First-principles data

r2SCAN with HSE06 band edges gives Sb on Ti's site in cubic SrTiO3 (Pm-3m) (in the growth that favours it most, with chemical potentials relative to the elements of -0.52 eV for Sb and -6.19 eV for Ti) (remark: not checked against measurements) a formation energy with Fermi level at valence band top (charge +1) of -2.48 eV and a formation energy with Fermi level in mid gap of -0.82 eV. r2SCAN+rVV10 with HSE06 band edges gives a Mg-on-In substitution in zincblende InSb (best-case growth conditions for incorporation, μ_Mg = -0.82 eV and μ_In = -0.41 eV with the elemental standard states as zero) (remark: an unsure finite-size correction; not checked against measurements) a formation energy with Fermi level at valence band top (charge -1) of 0.66 eV and a formation energy with Fermi level in mid gap of 0.48 eV. r2SCAN+rVV10 with HSE06 band edges gives Mg in an interstitial position in rhombohedral MoS₂ (growth conditions chosen to minimise the dopant's formation energy, Mg chemical potential -1.94 eV referenced to the element) (remark: a lower state may be missing; not checked against measurements) a formation energy with Fermi level at valence band top (charge +2) of 0.16 eV, a formation energy with Fermi level at valence band top (charge +1) of 1.29 eV and a formation energy with Fermi level in mid gap of 1.58 eV. r2SCAN+rVV10 with HSE06 band edges gives O in an interstitial position in wurtzite CdSe (P6₃mc, #186) (growth conditions chosen to minimise the dopant's formation energy, O chemical potential -1.47 eV referenced to the element) (remark: a lower state may be missing; not checked against measurements) a formation energy with Fermi level at valence band top (charge +1) of 1.36 eV, a formation energy with Fermi level at valence band top (charge 0) of 1.58 eV, a formation energy with Fermi level at valence band top (charge -1) of 3.64 eV, a formation energy with Fermi level at valence band top (charge -2) of 4.84 eV and a formation energy with Fermi level in mid gap of 1.58 eV. r2SCAN with HSE06 band edges gives an As-on-S substitution in cubic SZn (best-case growth conditions for incorporation, μ_As = -0.22 eV and μ_S = -1.75 eV with the elemental standard states as zero) (remark: an unsure finite-size correction; not checked against measurements) a formation energy with Fermi level at valence band top (charge +3) of 1.32 eV. r2SCAN with HSE06 band edges predicts that K in an interstitial position in polar orthorhombic HfO₂ (Pca2₁, #29) (growth conditions chosen to minimise the dopant's formation energy, K chemical potential 0 eV referenced to the element) (remark: a lower state may be missing; not checked against measurements) has a formation energy with Fermi level at valence band top (charge +1) of 3.01 eV and a formation energy with Fermi level in mid gap of 6.05 eV. r2SCAN with HSE06 band edges predicts that a C-on-N substitution in Al₇InN₈ (Cm, #8) (ordered alloy, 2a site coordinated by 4 Al at an average distance of 1.92 Å, Δμ_C = 0 eV and Δμ_N = -0.2 eV relative to the elemental phases) (remark: the defect may not keep this charge in a larger cell; an unsure finite-size correction; not checked against measurements) has a formation energy with Fermi level at valence band top (charge +5) of 3.46 eV. r2SCAN+rVV10 with HSE06 band edges gives interstitial Si in α-GeTe (R3m) (in the growth that favours it most, with chemical potentials relative to the elements of -0.11 eV for Si) (remark: a lower state may be missing; the guest may have taken a host atom's site; not checked against measurements) a formation energy with Fermi level at valence band top (charge +2) of 2.15 eV. r2SCAN+rVV10 with HSE06 band edges gives an As-on-Sb substitution in B3 AlSb (best-case growth conditions for incorporation, μ_As = -0.74 eV and μ_Sb = 0 eV with the elemental standard states as zero) (remark: the defect may not keep this charge in a larger cell; not checked against measurements) a formation energy with Fermi level at valence band top (charge -1) of 2.33 eV. r2SCAN with HSE06 band edges gives interstitial Li in B-Ta2O5 (C2/c) (in the growth that favours it most, with chemical potentials relative to the elements of -1.94 eV for Li) (remark: a lower state may be missing; not checked against measurements) a formation energy with Fermi level at valence band top (charge +1) of -3.71 eV and a formation energy with Fermi level in mid gap of -1.34 eV. HSE06 predicts that a P-on-O substitution in HfO₄Zr (P1̄, #2) (ordered alloy, host site 2i (neighbors: 1 × Hf, 2 × Zr, 1 × O, ⟨d⟩ = 2.20 Å), μi = μi(pure element)) (remark: an unsure finite-size correction; not checked against measurements) has a formation energy with Fermi level at valence band top (charge +5) of -6.64 eV. r2SCAN with HSE06 band edges gives a Ba-on-C substitution in 4H-CSi (P6₃mc, #186) (2b site, 4-fold coordinated by Si, average neighbour distance 1.88 Å, at the chemical potentials giving the lowest formation energy, μ_Ba = -0.74 eV and μ_C = -0.28 eV referenced to the elements) (remark: not converged with the cell's size; an unsure finite-size correction; not checked against measurements) a formation energy with Fermi level at valence band top (charge +6) of 7.65 eV, a formation energy with Fermi level at valence band top (charge +4) of 7.90 eV and a formation energy with Fermi level at valence band top (charge +3) of 8.52 eV. r2SCAN+rVV10 with HSE06 band edges gives Zr on B's site in h-BN (P63/mmc) (in the growth that favours it most, with chemical potentials relative to the elements of -1.94 eV for Zr and -0.66 eV for B) (remark: not converged with the cell's size; not checked against measurements) a formation energy with Fermi level at valence band top (charge +1) of 2.03 eV, a formation energy with Fermi level at valence band top (charge 0) of 5.69 eV, a formation energy with Fermi level at valence band top (charge -1) of 10.19 eV, a formation energy with Fermi level at valence band top (charge -2) of 15.87 eV and a formation energy with Fermi level in mid gap of 4.78 eV. r2SCAN+rVV10 with HSE06 band edges gives a K-on-W substitution in tungstenite (S₂W) (P6₃/mmc, #194) (best-case growth conditions for incorporation, μ_K = -2.6 eV and μ_W = -2.74 eV with the elemental standard states as zero) (remark: the defect may not keep this charge in a larger cell; not checked against measurements) a formation energy with Fermi level at valence band top (charge +1) of 7.49 eV. r2SCAN with HSE06 band edges gives As in an interstitial position in quartz-type GeO₂ (growth conditions chosen to minimise the dopant's formation energy, As chemical potential 0 eV referenced to the element) (remark: a lower state may be missing; an unsure finite-size correction; not checked against measurements) a formation energy with Fermi level at valence band top (charge +5) of -5.89 eV, a formation energy with Fermi level at valence band top (charge +4) of -5.44 eV, a formation energy with Fermi level at valence band top (charge +3) of -5.69 eV and a formation energy with Fermi level at valence band top (charge +2) of -2.96 eV. r2SCAN+rVV10 with HSE06 band edges gives a Cu-on-Sn substitution in alpha-OSn (P4/nmm, #129) (best-case growth conditions for incorporation, μ_Cu = -0.03 eV and μ_Sn = 0 eV with the elemental standard states as zero) (remark: an unsure finite-size correction; not checked against measurements) a formation energy with Fermi level at valence band top (charge 0) of 1.58 eV, a formation energy with Fermi level at valence band top (charge -1) of 2.06 eV and a formation energy with Fermi level in mid gap of 1.58 eV.